First-principles data

## Fe₃₆B₁₁ [Pm]
r²SCAN results
formation energy: -0.13 eV/atom

## Na₅VO₄(SO₄) [P2₁]
r²SCAN results
calculated density: 2.44 g/cm3
atomisation energy per atom: 4.52 eV/atom

## Mn₂NiAuSb₂ [I4̄2d]
r²SCAN results
cell volume per atom: 19.5 Å³/atom

## B2 ruthenium aluminide (210) surface [Pm3̄m]
r²SCAN results
surface energy γ: 2.69 J m-2